First-principles data

We ran HSE06 on a Hf atom (bonded to 6 O at 2.01 to 2.40 Å; 2.3 Å from the defect's centre; 4.8 Å into the amorphous HfO2 from the interface) at an O vacancy (charge +2; 3.1 Å into the amorphous HfO2 from the interface) in a stack of a-HfO2 on a-Al2O3 (remark: one small model of the interface) and found that its intrinsic-atomic-orbital (IAO) charge of Hf (ground state) is 1.56 e.

When ZrO2:Ba (Pca2₁, 3.12% cation-site substitution, 1.56% of O sites vacant for charge balance) (clamped to the polar phase's (111) plane at +2% biaxial strain, in its own lowest orientation, one quasi-random Zr31BaO63 cell) is calculated with LDA (remark: not checked against measurements), the shortest edge of the pseudocubic cell is 5.059 Å, the middle edge of the pseudocubic cell is 5.086 Å and the longest edge of the pseudocubic cell is 5.274 Å.

We ran PBE0-D3(BJ) on gaseous [Zn(NEt2)2]2 and found that its dipole moment is 0.42 D, its HOMO energy is -5.26 eV, its theoretical HOMO-LUMO gap is 5.02 eV, its zero-point energy is 1458.9 kJ/mol, its standard entropy at 298 K is 825 J/(mol K) and its harmonic wavenumber of the strongest infrared band is 2936 cm-1.

We ran r2SCAN+rVV10//rev-vdW-DF2 on Al(CH3)Cl2 adsorbed on W(110) (remark: the same calculation in rev-vdW-DF2 missed its lab check on binding energies; some starts fell apart, so it may be short-lived) and found that its harmonic free energy of adsorption at 10 Pa (200 °C) is -1.36 eV, its harmonic free energy of adsorption at 10 Pa (300 °C) is -1.10 eV and its harmonic free energy of adsorption at 10 Pa (400 °C) is -0.84 eV.

We ran r2SCAN+rVV10 on perovskite SrHfO3 with 4 Ba for Sr in 8 formula units (one quasi-random cell, stress-free, space group Pmm2, pseudocubic axes a ≤ b ≤ c) (remark: not checked against measurements; includes local shifts around the defects) and found that its mean polar displacement of Hf along a is 0.000 Å, its mean polar displacement of Hf along b is 0.000 Å, its mean polar displacement of Hf along c is 0.002 Å and its ionic polarization from formal charges is 0.5 μC/cm².

When Hf0.5Zr0.5O2:Gd (Pca2₁, 12.5% cation-site substitution, 3.12% of O sites vacant for charge balance) (stress-free, one quasi-random Hf14Zr14Gd4O62 cell) is calculated with r2SCAN+rVV10, the effective coordination number of Gd is 6.8, the mean bond length of Gd is 2.320 Å, the effective coordination number of Hf is 6.5, the mean bond length of Hf is 2.122 Å, the effective coordination number of Zr is 6.6 and the mean bond length of Zr is 2.143 Å.

When LaMg2Ni [Cmcm] (r2SCAN structure, axes a < c < b) is calculated with HSE06, the mean Fermi velocity is 4.78 ×10⁵ m/s.

We ran r²SCAN on a Ga atom (bonded to 5 O; 3.44 Å from the defect) at interstitial H (charge -1; as H on metal; nearest metals Ga at 1.5 Å, Ga at 1.9 Å, Ga at 2.9 Å, Ga at 3.2 Å and Ga at 3.3 Å) in a-Ga2O3 (remark: not checked against measurements; a learned potential made the glass; usually not the lowest form at this charge; without the cell's charged background, about 0.2 eV higher per unit of positive charge; with the core hole its sign may differ) and found that its initial-state Ga 1s binding-energy shift (relative to its element's mean in the defect-free film) is 0.39 eV and its initial-state Ga 1s binding-energy shift (relative to the same atom without the defect) is -0.08 eV.

When a Si dangling bond (backed by two N and one O) near the interface of Si4O5N2 on Si(001) (1.9 Å into the amorphous Si4O5N2 from interface 1, total charge 0, reaction: Si• + HCl → Si-Cl + H) is calculated with HSE06 (remark: one path at one site in one model; an end point may not be fully relaxed; not checked against measurements), the energy of the initial state relative to the neutral dangling bond alone and HCl in the gas is -0.07 eV, the energy of the transition state relative to the neutral dangling bond alone and HCl in the gas is 0.83 eV, the energy of the final state relative to the neutral dangling bond alone and HCl in the gas is 0.30 eV and the reaction energy from separated reactants to separated products is 0.20 eV.

When the surface reaction SiCl3N(C(CH3)(NCH3))(CH3)(ads) → Me-amd(ads) + SiCl3(ads) on CoSi2(111) (Si termination) (Me-amd: N,N'-dimethylacetamidinate) is calculated with rev-vdW-DF2 (remark: this method missed its lab check; a lower, chelated state may have been missed; only an estimate, as no saddle converged), the activation barrier from the adsorbed reactant is 0.85 eV.

When one CH4 molecule in regular-density glassy SiO2 (structure created by bond switching) (at one cell's lowest site, centred 3.25 Å from the nearest atom of the undisturbed glass, closest contact H to O 2.41 Å) is calculated with PBE0-D3(BJ) on r2SCAN+rVV10 geometries (remark: not checked against measurements; the glass is a bond-switching model), the solution energy (from the free gas, negative if bound) is -0.31 eV.

We ran B2GP-PLYP-D3(BJ)//ωB97X-D3(BJ) on the gas-phase dissociative electron attachment e⁻ + MoO2Cl(OiPr) → MoO2(OiPr) + Cl⁻ (remark: not checked against measurements) and found that its thermochemical threshold energy at 0 K is 0.95 eV.

When the ligand transfer F* + Si(CH3)4 → CH3* + SiF(CH3)3, which hands CH3 to a top Sc atom (originally bonded to 5 F) on ScF3(100) at its fivefold site (1.62 nm² cell) is calculated with transition-state theory on rev-vdW-DF2//r2SCAN+rVV10 (remark: r2SCAN+rVV10 missed its lab check on barriers; the products lie above the transition state), the log10 of the rate constant of crossing the barrier in s⁻¹ (from the adsorbed state, 150 °C) is -9.7, the log10 of the rate constant of crossing the barrier in s⁻¹ (from the adsorbed state, 250 °C) is -5.5 and the log10 of the rate constant of crossing the barrier in s⁻¹ (from the adsorbed state, 350 °C) is -2.6.

When Al-substituted wurtzite Ga0.75Sc0.25N (33.3% cation-site substitution) (stress-free, one quasi-random Ga20Al16Sc12N48 cell, single domain) is calculated with GGA-PBEsol (remark: not checked against measurements), the piezoelectric constant e33 is 1.85 C/m², the piezoelectric constant e31 is -0.61 C/m², the piezoelectric constant e15 is -0.28 C/m² and the piezoelectric constant e31,f of a clamped film is -1.51 C/m².

When a surface Ru atom (bonded to H, 6 Al and 4 Ru, and to Si of the adsorbate; 0.1 Å above the adsorbate-free surface's top heavy atom; one of 2 alike) beside reacted SiH3(NiPr2) (split into C6H15NSi (on Al and Ru) and 2 × H (on Ru)) on bare RuAl(110) (coverage 1.00 per nm²) is calculated with r2SCAN ΔSCF on r2SCAN+rVV10 geometries (remark: its lab check passed, but had no case like this; its calibration, in a metal, may not carry over; other products may be lower), the core-level Ru 3d5/2 binding energy (from the Fermi level, calibrated to one measured line) is 278.95 eV.

We ran optB88-vdW//rev-vdW-DF2 on the CH3O adsorbate on Mo(111) (remark: the same calculation in rev-vdW-DF2 missed its lab check) and found that its formation energy (against CH4(g), H2O(g) and H2(g)) is -0.39 eV.

We ran r2SCAN + transition-state theory with a kT/h prefactor on oxygen vacancy near the Al2O3/Al0.25Ga0.75N(0001) interface (2.7 Å into the amorphous Al2O3 from interface 1, the Ga face, (0001), of Al0.25Ga0.75N against Al2O3, total charge +1, reaction: H in the O vacancy → the vacancy + H on a nearby anion) (remark: one path at one site in one model; not checked against measurements) and found that its log10 of the zero-point-corrected forward rate per second (at 125 °C) is -17.0 and its log10 of the zero-point-corrected forward rate per second (at 400 °C) is -4.5.

When La-substituted wurtzite GaN (33.3% cation-site substitution) ((0001) film at -3% biaxial strain, one quasi-random Ga32La16N48 cell) is calculated with r²SCAN (remark: not checked against measurements), the longitudinal sound speed along c at open circuit is 5.62 km/s.

When the (0001) extrinsic stacking fault in hexagonal Os [P6_3/mmc] is calculated with r²SCAN (remark: rough), the expansion normal to the fault is 0.12 Å.

We ran HSE06 on r2SCAN geometries on an O atom (bonded to 1 In, 2 Ga and 1 Zn; 3.54 Å from the defect) at an O vacancy holding two H (charge 0; as two H on metals; the missing O was bonded to 1 Ga and 3 Zn; nearest metals Ga at 1.8 Å, Zn at 2.0 Å, Zn at 2.2 Å, Zn at 2.2 Å and Ga at 3.0 Å) in amorphous oxide with a metal composition of In:Ga:Zn = 1:3:2 (remark: such values missed their lab check; a learned potential made the glass) and found that its quadrupole coupling C_Q of ¹⁷O is 4.44 MHz.

We ran GGA-PBEsol on a P–vacancy defect pair (P_N–V_N) in hexagonal GaN (in the lowest form on its migration path) (remark: a rival form or path lies close; not checked against measurements) and found that its lowest principal value of the elastic dipole (positive if it expands the crystal) (charge +1, Fermi level at the valence band top) is 11.6 eV, its middle principal value of the elastic dipole (positive if it expands the crystal) (charge +1, Fermi level at the valence band top) is 15.5 eV and its highest principal value of the elastic dipole (positive if it expands the crystal) (charge +1, Fermi level at the valence band top) is 17.0 eV.

We ran ωB97M-V//r2SCAN+rVV10 on H2S adsorbed on hydroxylated rutile SnO2(110), with 4.7 terminal OH and 4.7 bridging OH per nm² (coverage 0.78 per nm², intact) (remark: not checked against measurements; depends on the slab's thickness) and found that its adsorption energy (negative if bound) is -0.32 eV.

When scission of surface-bound CHNH2 into surface-bound NH2 and CH on Ni(111) is calculated with optB88-vdW//rev-vdW-DF2 (remark: not checked against measurements), the reaction energy (each species adsorbed separately) is -0.47 eV.

We ran LC-ωPBE-D3(BJ)/SMD//B3LYP-D4 on the aqueous cleavage of the Ge-F bond of [GeF5-F]²⁻ by OH⁻ (3 further explicit waters, etchant at 1 mol/L, dissociative path) (remark: this method missed its lab check; no saddle was found, so a constrained structure stands in for it; continuum solvation is poor at so high a charge) and found that its Gibbs energy of the first transition state relative to the separated reactants (Ge-F breaks, 25 °C) is 143.2 kJ/mol and its Gibbs energy of the second transition state relative to the separated reactants (Ge-O forms and H transfer, 25 °C) is 145.8 kJ/mol.

When the gas-phase dissociative electron attachment e⁻ + HSCH2CH2SH → CH2CH2SH + SH⁻ (parent molecule: 1,2-ethanedithiol) is calculated with CCSD(T)//ωB97X-D3(BJ) (remark: not checked against measurements), the thermochemical threshold energy at 0 K is 0.86 eV.

When Ru at a substitutional site (Ru_Au) in cubic Au [Fm-3m] is calculated with r2SCAN + defect scattering theory (remark: it's magnetic in only some functionals), the residual resistivity in the dilute limit is 5.88 μΩ cm per at.%.

We ran r²SCAN on a suspended (100)-oriented film, 1.16 nm in thickness, of cubic Nb [Im-3m] (7 atomic layers, 300 K, current along [001]) (remark: not checked against measurements) and found that its ballistic conductance per width is 17.3 G₀/nm, its ballistic conductance per cross-sectional area is 1.16 ×10¹⁵ S/m², its ratio to the bulk's ballistic conductance per area is 0.606 and its ratio to the bulk's conductivity (at the same constant relaxation time) is 0.480.

When the gas-phase reaction ZrF4 + HI → ZrF3I + HF is calculated with CCSD(T)//ωB97X-D3(BJ) (remark: the same calculation in ωB97M-V missed its lab check on transition metals' reaction enthalpies), the reaction enthalpy at 298 K is 35.0 kJ/mol.

When gaseous InMe2(hfac) (name: (hexafluoroacetylacetonato)dimethylindium) is calculated with ωB97X-D3(BJ), the Hirshfeld charge on the In atom is 0.63 e, the Hirshfeld charge on each methyl ligand is -0.14 e and the Hirshfeld charge on the hexafluoroacetylacetonato ligand is -0.34 e.

When Hf-substituted InGaZnO4 (R3m, 25% of the In sublattice, 3.1×10²¹ cm⁻³) (crystal with Ga and Zn in separate layers, periodic array of neutral dopants, at the undoped r2SCAN lattice, no spin-orbit coupling) is calculated with HSE06 on r2SCAN geometries (remark: not checked against measurements), the Fermi level above the conduction band edge (undoped host with as many electrons in jellium) is 2.116 eV.

We ran HISS on a Si vacancy with added 2 H near the interface of HfO2/SiO2 on Si0.75Ge0.25(001) strained to Si (3.1 Å into the Si0.75Ge0.25 from interface 1, the upper (001) face of Si0.75Ge0.25 against SiO2) (remark: one site in one model; the defect moves or rebonds away from this site; an unsure charge correction; not checked against measurements) and found that its binding energy (positive if bound) relative to 2 free H atoms (Fermi level at the VBM of Si0.75Ge0.25) is 5.53 eV, its binding energy (positive if bound) relative to 2 free H atoms (Fermi level at mid-gap of Si0.75Ge0.25) is 3.19 eV and its binding energy (positive if bound) relative to 2 free H atoms (Fermi level at the CBM of Si0.75Ge0.25) is 1.13 eV.

We ran r2SCAN with semicore states on an O atom (bonded to 1 In and 3 Zn at 1.94 to 2.19 Å) in amorphous In-Ga-Zn oxide (In:Ga:Zn = 5:1:6) (defect-free, quenched sample 2) (remark: such values missed their lab check; a learned potential made the glass) and found that its quadrupole coupling C_Q of ¹⁷O is -1.47 MHz.